crystal & symmetry & system & functional & result \\
\hline
(110) Heusler FeCo2Ge surface & #225 & t_film = 8.0 Å & GGA-PBEsol & mean density of states in a window of roughly ±0.2 eV centred on EF 0.588 states/eV per atom; spin polarization near the Fermi level -16.09 %; maximum local spin moment 2.884 Bohr magnetons \\
Li3PSe3S & #8 & - & PET-OMat-S+D3(BJ) (machine-learned potential) & bulk modulus K 33 GPa \\